| compound | space group | system | theory | remark | result |
|---|---|---|---|---|---|
| amorphous In-Ga-O with In:Ga = 1:2 | - | metal with a share of the trapped electrons at interstitial H (charge -1; with two electrons trapped on metals) | r2SCAN | such values missed their lab check, which had only other elements; a learned potential made the glass; some sites may ionize in a larger cell; most sites include a lasting rearrangement of the glass; most sites are probably less stable than at charge +1 | ¹¹⁵In C_Q magnitude (mean of the 3 sites with 5 O neighbors) 193 MHz |
| the gas-phase reaction B(NiPr2)3 → B(NHiPr)(NiPr2)2 + propene | - | - | ωB97M-V//PBE0-D3(BJ) | not checked against measurements | single-step barrier height in enthalpy at 298 K 287.4 kJ/mol; one-step free-energy barrier, ΔG‡, at T = 298 K and p = 1 bar 283 kJ/mol; one-step free-energy barrier, ΔG‡, at T = 500 K and p = 1 bar 280 kJ/mol; one-step free-energy barrier, ΔG‡, at T = 700 K and p = 1 bar 277 kJ/mol |
| clean tungsten (110) surface | - | MoCl5 adsorbed on a full inhibitor layer of butylphosphonic acid (bound by BuPO3H2 → PC4H10O3* + ½ H2; 5.4 per nm²), less one molecule per cell,, 1.48 nm² cell | transition-state theory on rev-vdW-DF2//r2SCAN+rVV10 | not checked against measurements; the adsorbed precursor is ionized, so this holds only at about one per cell; the reference layer relaxed to a lower form; with estimated vibrations | Arrhenius parameter E_a of molecular desorption at 400 °C 1.97 eV; log10 of the rate coefficient for molecular desorption in s⁻¹ at 250 °C -2.1; log10 of the rate coefficient for molecular desorption in s⁻¹ at 400 °C 2.1; log10 of the rate coefficient for molecular desorption in s⁻¹ at 550 °C 4.8 |
| 4H-SiC | P6_3mc, hexagonal | P replacing C adjacent to H at an interstitial site, 4H polytype, charge +1, spin 1/2, on the hexagonal site of C, about Cs symmetry, nucleus: Si with 3 C at 1.85 to 1.86 Å, 1 H at 1.95 Å and 1 P at 2.16 Å, 1.95 Å from the atom with the most spin | r2SCAN on HSE06 geometries | this charge is never the stable one | ∫(ρ↑ − ρ↓) dV over the atom's Voronoi cell 0.045 electrons |
| NH3* -> NH2* + H* on RhSi(011) with the MnP structure, Si-terminated, in the b < a < c setting | - | - | harmonic transition-state theory on optB88-vdW//rev-vdW-DF2 | the same calculation in rev-vdW-DF2 missed its lab check on barriers | log10 of the rate constant of the forward reaction in s⁻¹ at 200 °C 5.3; log10 of the rate constant of the forward reaction in s⁻¹ at 300 °C 6.6; log10 of the rate constant of the forward reaction in s⁻¹ at 400 °C 7.4; log10(k_rev/s⁻¹) at 300 °C, per site at unit coverages 4.3; log10 of the reaction probability per gas-surface collision at 300 °C -0.2 |
| Hf(OEt)4 adsorbed on amorphous SiO2 with 4.1 OH per nm² | - | coverage 0.34 per nm², intact | HSE06-D3//r2SCAN+rVV10 | the same calculation in r2SCAN+rVV10 missed its lab check; one small patch, and a learned potential made the glass; counts from the monomer, though the vapour can be largely dimers; the surface is metastable, as it has a lower form; at best metastable, as a reacted form is lower in r2SCAN+rVV10 | adsorption energy, negative when adsorption is favourable -1.50 eV |
| amorphous In-Ga-Zn oxide (In:Ga:Zn = 1:2:1) | - | O atom (bonded to 3 In and 1 Zn; 3.38 Å from the defect) at an O vacancy holding one H (charge -1; as H on metal; the missing O was bonded to 3 Ga; nearest metals In at 1.6 Å, Zn at 1.7 Å, In at 2.6 Å, Ga at 2.7 Å and Zn at 3.9 Å) | r2SCAN | not checked against measurements; a learned potential made the glass; metals trap two of the electrons, and in HSE06 such forms are almost never as stable as charge +1; without the cell's charged background, about 0.2 eV higher per unit of positive charge; with the core hole its sign may differ | initial-state O 1s binding energy relative to the average for oxygen in the defect-free film -0.10 eV; initial-state O 1s core-level shift (CLS) from the same atom's binding energy in the pristine structure -0.36 eV |
| Ir | Fm-3m, cubic | free-standing (111) nanofilm (thickness 0.67 nm), 3 atomic layers, with 7.8 N atoms/nm² adsorbed in an ordered layer on the top face, 300 K, current along [1-21] | r2SCAN | not checked against measurements; the adsorbed layer is unstable against desorbing as molecules | ballistic conductance per unit width for a Fermi level shift of -0.2 eV 12.4 G₀/nm; ballistic conductance per unit width for a Fermi level shift of -0.1 eV 12.1 G₀/nm; ballistic conductance per unit width for a Fermi level shift of +0.1 eV 11.1 G₀/nm; ballistic conductance per unit width for a Fermi level shift of +0.2 eV 10.5 G₀/nm |
| amorphous In-Ga-O with In:Ga = 1:1 | - | O atom (bonded to 3 Ga; 2.70 Å from the defect) at an O vacancy holding two H (charge 0; as two H on metals; the missing O was bonded to 1 In and 2 Ga; nearest metals Ga at 1.9 Å, Ga at 2.0 Å, In at 2.2 Å, In at 3.2 Å and Ga at 3.2 Å) | LAK on r2SCAN geometries | such values missed their lab check; a learned potential made the glass | ¹⁷O quadrupolar coupling constant C_Q 5.69 MHz |
| reaction Ni(CH2CHCH2)(Cp)* → Ni(CH2CHCH2)* + (Cp)* on Ni/Si-terminated NiSi(111) | - | - | harmonic transition-state theory on r2SCAN+rVV10//rev-vdW-DF2 | the same calculation in rev-vdW-DF2 missed its lab check on barriers; DFT didn't follow the whole path | log10 of the rate constant of the forward reaction in s⁻¹ at 200 °C 9.1; log10 of the rate constant of the forward reaction in s⁻¹ at 300 °C 9.8; log10 of the rate constant of the forward reaction in s⁻¹ at 400 °C 10.3; log10(k_rev/s⁻¹) at 300 °C, per site at unit coverages -12.0; log10 of the reaction probability per gas-surface collision at 300 °C 0.0 |
| SiH3Cl adsorbed on Si(100)-(2×1), with one OH and one H on each dimer, and every OH on the same side of the row | - | coverage 0.85 per nm², intact | r2SCAN+rVV10 | - | Bader charge on the adsorbate (net, positive for electron loss) 0.00 e; vacuum level shift ΔE_vac due to adsorption 0.21 eV |
| GaN (space group P6_3mc) doped with 9.2×10²⁰ cm⁻³ of Cd replacing 2.08% of the Ga atoms | - | periodic array of neutral dopants, at the undoped r2SCAN lattice, no spin-orbit coupling | TASK on r2SCAN geometries | not checked against measurements | shift of the valence band maximum on doping, referenced to the host atomic cores 0.119 eV; spectral weight retained by the valence band edge 74 %; Cd contribution to the valence band maximum 4.4 %; VBM spin splitting (minority − majority) 0.091 eV; CBM shift upon doping, with host-core alignment 0.034 eV; band-unfolding weight of the CBM state 99 % |
| bond cleavage in CHC* yielding C2* + H* on ε-TaN(10-11) terminated by N atoms | - | - | RPBE//rev-vdW-DF2 | - | energy barrier for the surface reaction from the adsorbed initial state 0.98 eV |
| the reaction RuF5* + SiCl3* → RuF4* + SiCl3F* on Ru/Si-terminated CsCl-type RuSi(110) | - | - | harmonic transition-state theory on optB88-vdW//rev-vdW-DF2 | the same calculation in rev-vdW-DF2 missed its lab check on barriers; only an estimate, as no saddle converged; further bonds break past the saddle | log₁₀(k_1/s⁻¹), forward step, per site with θ = 1 for each adsorbed reactant, T = 200 °C -4.5; log₁₀(k_1/s⁻¹), forward step, per site with θ = 1 for each adsorbed reactant, T = 300 °C -2.0; log₁₀(k_1/s⁻¹), forward step, per site with θ = 1 for each adsorbed reactant, T = 400 °C -0.2; log10(k_rev/s⁻¹) at 300 °C, per site at unit coverages -0.6 |
| clean copper (111) surface | - | reaction [C2H3O2]* + HfI4 → I* + [C2H3O2]HfI3* at a full inhibitor layer of acetic acid (bound by AcOH → C2H3O2* + ½ H2; 6.7 per nm²), 1.48 nm² cell, gas at 10 Pa | transition-state theory on rev-vdW-DF2//r2SCAN+rVV10 | not checked against measurements; a product has no bond to the surface, and might desorb; the product can fall back, so it assumes a further step that takes 1 s; the top may be a constrained point on the way into the layer; with estimated vibrations | log10 of the net turnover frequency in s⁻¹ at 150 °C, neglecting competing reactions -1.5; log10 of the net turnover frequency in s⁻¹ at 250 °C, neglecting competing reactions -1.3; log10 of the net turnover frequency in s⁻¹ at 350 °C, neglecting competing reactions -1.6 |
| F/InP(110) with 5.4 F atoms nm⁻² adsorbed on the originally clean surface | - | removal of one surface atom as In(g), 1.47 nm² cell | rev-vdW-DF2//r2SCAN+rVV10 | not checked against measurements; a rebuilt layer, which a real surface needn't reach; an upper bound | energy of removal at the most favourable site found, using surface ligands where any are needed 4.67 eV |
| I | Immm | r2SCAN structure, axes a < b < c | LAK | without dispersion, so weakly bound layers or chains may lie too far apart; the lattice has imaginary phonons at 295 K in one or more functionals | ρλ along the a axis at constant λ 7.69 ×10⁻¹⁶ Ω m²; product of bulk resistivity and electron mean free path for current along b, with constant mean free path 20.7 ×10⁻¹⁶ Ω m²; ρ₀λ product along c (constant mean free path approximation) 2770 ×10⁻¹⁶ Ω m²; ρλ product (constant mean free path, from the direction-averaged conductivity) 16.8 ×10⁻¹⁶ Ω m² |
| elementary step CH4* + * → CH3* + H* on NiSi2(111) with Si termination | - | - | rev-vdW-DF2 | this method missed its lab check | energy barrier for the surface reaction from the adsorbed initial state 1.62 eV; TS energy vs. gas-phase reactant 1.50 eV |
| InGaZnO4 quenched into the amorphous state at 270 K ps⁻¹ | - | Zn atom (bonded to 3 O and 1 H; to 4 O without the defect; 1.86 Å from the defect) at an O vacancy holding one H (charge +1; as H on metal; the missing O was bonded to 1 Ga and 3 Zn; nearest metals Ga at 1.8 Å, Zn at 2.1 Å, Zn at 2.3 Å, Zn at 2.8 Å and Zn at 2.9 Å) | LAK on r2SCAN geometries | such values missed their lab check; a learned potential made the glass | ⁶⁷Zn quadrupolar coupling constant C_Q 35.3 MHz |
| H* + Ta(CH3)Cl4* → CH4* + TaCl4* on Al-terminated Al3Ta(110) | - | - | r2SCAN+rVV10//rev-vdW-DF2 | this method puts whole depositions too far uphill; the program warned about an electronic state | reaction energy E_rxn, non-interacting separate adsorbates -1.30 eV |
| isolated neutral Ar–Sn diatomic system | - | lowest electronic state found, head-on collision, by centre-of-mass energy | scalar-relativistic LDA | not checked against measurements | classical turning point at 1 eV 2.218 Å; classical turning point at 3 eV 1.989 Å; classical turning point at 10 eV 1.700 Å; classical turning point at 30 eV 1.421 Å; classical turning point at 100 eV 1.102 Å; classical turning point at 300 eV 0.830 Å |
| bare TiN(100) slab | - | reaction Ru(tmm)(CO)3 → Ru(tmm)(CO)2* + CO* (Ru(tmm)(CO)3 = tricarbonyl(trimethylenemethane)ruthenium) at a full inhibitor layer of hexafluoroacetylacetone (enol) (bound by Hhfac → C5HO2F6* + ½ H2; 2.8 per nm²), less one molecule per cell,, 1.78 nm² cell | r2SCAN+rVV10 | not checked against measurements; its electronic state is in doubt; the inhibitors move aside, over an unknown barrier | TS energy relative to separated reactants 0.57 eV; activation energy E_a referenced to the adsorbed state 1.40 eV; ΔE‡ shift of the TS level by the inhibitor (inhibited − uninhibited, best site on each) 1.34 eV; energy of the adsorbed products relative to the separated reactants 0.29 eV |
| wurtzite GaN | P63mc | In on Ga's site next to a vacancy of N, net spin 0 μB at charge +3 and 1 μB at charge +2 | HSE06 | such values missed their lab check | full width at half maximum of the emission band at 0 K for electron capture at charge +3 0.39 eV |
| the reaction C2H5* → CH3CH* + H* on Ru(10-11) | - | - | harmonic transition-state theory on optB88-vdW//rev-vdW-DF2 | the same calculation in rev-vdW-DF2 missed its lab check on barriers | log10 of the rate constant of the forward reaction in s⁻¹ at 200 °C 10.8; log10 of the rate constant of the forward reaction in s⁻¹ at 300 °C 11.2; log10 of the rate constant of the forward reaction in s⁻¹ at 400 °C 11.5; log10(k_rev/s⁻¹) at 300 °C, per site at unit coverages 6.2 |
| AlMe2Cl adsorbed on bare C54-TiSi2(001) | - | coverage 0.64 per nm², reacted: its Cl on 1 Ti, 2 of its C on 1 Ti, its Al on 2 Si and 2 Ti, 2 of its H on 1 Ti, inserted into a surface bond, and in the surface 2 Si-Si and 2 Si-Ti bonds opened and 1 Si-Ti and 1 Si-Si bonds formed | r2SCAN+rVV10 | not checked against measurements; the thin slab distorts; counts from the monomer, though the vapour can be largely dimers; the surface is metastable, as it has a lower form; other products may be lower | energy of reactive adsorption from the gas phase, negative for exothermic adsorption -2.40 eV |
| an isolated pair of neutral Cd and Sn atoms | - | lowest electronic state found, relative to the separate atoms | scalar-relativistic CCSD(T) | not checked against measurements | interatomic potential at 1.5 Å 31.98 eV; interatomic potential at 1.6 Å 20.87 eV; interatomic potential at 1.8 Å 8.798 eV; interatomic potential at 2 Å 3.458 eV; interatomic potential at 2.2 Å 1.057 eV; interatomic potential at 2.4 Å 0.012 eV |
| initially clean MgO(100) with 0.7 adsorbed HF molecules per nm² | - | 1.41 nm² cell | r2SCAN+rVV10 | from a provisional projection | mean ICOHP in the starting surface of the magnesium–oxygen back bonds that remain intact, surface Mg subsequently bonded to 1 added F -1.37 eV; ⟨ICOHP⟩ of intact Mg–O backbonds, after modification, surface Mg with 1 added F -1.16 eV |
| the reaction W(CH3)6* → W(CH2)(CH3)5* + H* on Si-terminated tetragonal WSi2(112) | - | - | harmonic transition-state theory on RPBE//rev-vdW-DF2 | only an estimate, as no saddle converged | log10(k_rev/s⁻¹) at 300 °C, per site at unit coverages -4.7; log10 of the reaction probability per gas-surface collision at 300 °C -17.2 |
| Sn_Ta defect 1.2 Å beneath the Si-terminated (10-12) surface of TaSi2 | - | Sn relaxes off the site | r2SCAN+rVV10 on rescaled rev-vdW-DF2 geometries | the same calculation in rev-vdW-DF2 missed its lab check on pure metals; reference state: metastable, as a structure with a displaced host atom lies lower | solute segregation energy (zero at the corresponding site 4.2 Å deep, negative where this site is more stable) -3.32 eV |
| Al3YN4 | Cm, monoclinic | Hf replacing Y, an ordered alloy | r2SCAN | - | d_min(Hf–N), q = +1 1.98 Å; Δr(Hf) from the lattice site, q = +1 0.01 Å |
| amorphous multicomponent oxide with In, Ga and Zn cations in a mole ratio of 4:1:1 | - | In atom (bonded to 6 O; 3.97 Å from the defect) at interstitial H (charge -1; as a hydroxyl; nearest metals Ga at 2.5 Å, Zn at 2.7 Å, In at 2.7 Å, Zn at 3.1 Å and In at 3.2 Å) | r2SCAN | not checked against measurements; a learned potential made the glass; it may ionize in a larger cell; metals trap two of the electrons, and in HSE06 such forms are almost never as stable as charge +1; without the cell's charged background, about 0.2 eV higher per unit of positive charge; with the core hole its sign may differ | initial-state In 1s binding energy relative to the average for indium in the defect-free film -0.04 eV; initial-state In 1s core-level shift (CLS) from the same atom's binding energy in the pristine structure 0.10 eV |
| the gas-phase ion-pair formation e⁻ + HfCl2(OtBu) → HfCl(OtBu)⁺ + Cl⁻ + e⁻ | - | - | r2SCAN-D4//ωB97X-D3(BJ) | not checked against measurements | thermochemical reaction threshold ΔE(0 K) 8.26 eV |